DFT results

formula, space group, system, functional, result
beta-magnesium silver antimonide, -, -, r²SCAN, unit-cell parameter a 4.396 Å; cell parameter along the c axis 6.889 Å; density 6.334 g/cm³; mean nearest-neighbor separation 2.890 Å; shortest Ag nearest-neighbour distance 2.918 Å; longest Ag–X distance (X = first-shell neighbor) 3.109 Å
Cu₂SrSiAs, I4mm, keeping the SrPd₂SiAs lattice, optB88-vdW, DOS near E_F (about ±0.2 eV) 0.268 states/eV per atom